Calculations on Cs2Ga2As2O (C2/m) with PBEsol yield a formation energy from the elements of -0.9 eV per atom.

Calculations on ordered MnSb0.2As0.8 (Immm) with AM05 (remark: doubtful: it includes the strain energy of another functional's geometry) yield a formation energy from the elements of 0.1 eV per atom.